With PBEsol on HSE06 geometries, we obtain for a vacancy of C next to a vacancy of C in 4H-SiC (space group P63mc) (4H polytype, charge -1, spin 1/2, on the quasi-cubic site of C and the quasi-cubic site of C, about C1 symmetry, nucleus: C with 4 Si at 1.88 to 1.90 Å, 1.88 Å from the atom with the most spin) a ¹³C isotropic hyperfine parameter a_iso of 13.2 MHz, an axial component b of the carbon-13 hyperfine tensor (A∥ = a + 2b) of 3.22 MHz and a spin-up minus spin-down electron count in the atom's Voronoi cell of 0.037 electrons.